When a dilute Rh impurity in α-tungsten monoboride (#141) is calculated with DFT-r2SCAN, the heat of solution of Rh on W's site is 0.45 eV, the heat of solution of Rh on W's site at saturation is 0.98 eV and the change of volume by one atom of Rh on W's site is -0.3 Å³.